- Ag₂CdS₂Se₂Sn [C2]: r2SCAN mean optical dielectric constant 8.00, orientationally averaged static dielectric constant ε(0) 11.1, mean polar optical phonon energy 25 meV, average phonon energy 18 meV
- S₂SnSr [Cm]: r2SCAN+rVV10 and r2SCAN mean optical dielectric constant 9.87
- Cu₂S₃Si [Imm2]: r2SCAN mean optical dielectric constant 8.37
- wurtzstannite Cu₂GeHgS₄: r2SCAN mean optical dielectric constant 9.74
- AgS₂Tm [I4₁md]: r2SCAN mean optical dielectric constant 6.85
- Cu₂MgS₄Sn [I4̄2m]: r2SCAN mean optical dielectric constant 7.72
- In₂O₄W [P3̄m1]: r2SCAN+U and r2SCAN mean optical dielectric constant 4.98
- Sr3MgSb2O9 [P-3m1]: r2SCAN mean optical dielectric constant 3.71
- Cs3MgH5 [I4/mcm]: r2SCAN mean optical dielectric constant 2.90, orientationally averaged static dielectric constant ε(0) 8.7, mean polar optical phonon energy 63 meV, average phonon energy 52 meV
- Ge₃P₄ [P4̄3m]: r2SCAN mean optical dielectric constant 14.06
- Ag₂HgSe₃SiTe [Cm]: r2SCAN+rVV10 and r2SCAN mean optical dielectric constant 9.49
- CuLuO₃ [Pnma]: r2SCAN mean optical dielectric constant 9.95
- HK₃O₈Se₂ [C2/c]: r2SCAN mean optical dielectric constant 2.43
- BiInSe₃ [R3m]: r2SCAN mean optical dielectric constant 12.00, orientationally averaged static dielectric constant ε(0) 38.3, mean polar optical phonon energy 19 meV, average phonon energy 14 meV
- CsMgPO₄·6H₂O [F4̄3m]: r2SCAN mean optical dielectric constant 2.25
- Ag₂GeHgS₂Se₂ [C2]: r2SCAN+rVV10 and r2SCAN mean optical dielectric constant 8.83
- AsO₇PZn₂ [Cm]: r2SCAN mean optical dielectric constant 3.23
- Ag2PtF6 [P42/mnm]: r2SCAN mean optical dielectric constant 3.70
- CuPt-ordered AsIn₂P: r2SCAN+rVV10 and r2SCAN mean optical dielectric constant 11.07
- cubic CaO₆Ta₂: r2SCAN mean optical dielectric constant 4.89
- Ag₂In₂STe₃ [C2]: r2SCAN mean optical dielectric constant 9.00, orientationally averaged static dielectric constant ε(0) 11.9, mean polar optical phonon energy 22 meV, average phonon energy 15 meV
- MgCuP [Pnma]: r2SCAN mean optical dielectric constant 13.34
- chalcopyrite As₂GeZn [I4̄2d]: r2SCAN mean optical dielectric constant 13.56
- O₃W [P6₃cm]: r2SCAN mean optical dielectric constant 4.74 [observed: O3W (P21/c): electronic permittivity = 5 (300 K)]
- stannite BeCu₂S₄Sn: r2SCAN mean optical dielectric constant 8.93
- GaPd₂SbZr₂ [I4̄2d]: r2SCAN mean optical dielectric constant 18.92
- GaTiTaO6 [P42nm]: r2SCAN mean optical dielectric constant 5.48
- S₃Ti [P2₁/m]: r2SCAN+rVV10 and r2SCAN mean optical dielectric constant 9.71
- SbAsP2 [Cm]: r2SCAN+rVV10 and r2SCAN mean optical dielectric constant 19.10
- PbZrO3 [I4/mcm]: r2SCAN mean optical dielectric constant 6.03 [observed: PbZrO3 (Pbam): electronic permittivity = 4.8]
- LaMgNaO₆W [C2/m]: r2SCAN mean optical dielectric constant 4.10
- CeHf3O8 [P1]: r2SCAN mean optical dielectric constant 5.40, orientationally averaged static dielectric constant ε(0) 26.9, mean polar optical phonon energy 69 meV, average phonon energy 43 meV